NbS3-I (space group P-1) was studied in G0W0@r2SCAN, with spin-orbit coupling where it matters, averaged at 300 K, over all directions, where its G0W0 avg. electron mass m* equals 0.64 m0.
the potassium bismuth tantalum oxide K₈Bi₃Ta₅O₂₄ (space group R3, No. 146) was studied in G0W0@r2SCAN, with spin-orbit coupling where it matters, averaged at 300 K, over all directions, where its G0W0 avg. electron mass m* equals 0.74 m0.
Within G0W0@r2SCAN, with spin-orbit coupling where it matters, averaged at 300 K, over all directions, the sodium cadmium phosphide Na₄CdP₂ (space group Pmn2₁, No. 31) is found to have a G0W0 avg. electron mass m* of 0.15 m0.
Within G0W0@r2SCAN, with spin-orbit coupling where it matters, averaged at 300 K, over all directions, the palladium sulfide Pd₂S₃ (space group Pmmn, No. 59) is found to have a G0W0 avg. electron mass m* of 1.33 m0.
Within G0W0@r2SCAN, with spin-orbit coupling where it matters, averaged at 300 K, over all directions, OSZr (space group P2₁3, No. 198) is found to have a G0W0 avg. electron mass m* of 1.18 m0.
Within G0W0@r2SCAN, with spin-orbit coupling where it matters, averaged at 300 K, over all directions, the nickel zirconium sulfide Ni₆Zr₇S₁₄ (space group P3, No. 143) (start: r²SCAN, carriers: electrons) is found to have a G0W0 avg. electron mass m* of 1.22 m0.
Within G0W0@r2SCAN, with spin-orbit coupling where it matters, averaged at 300 K, over all directions, the potassium bismuth tantalum oxide K₂BiTaO₆ (space group Fm3̄m, No. 225) is found to have a G0W0 avg. electron mass m* of 0.28 m0.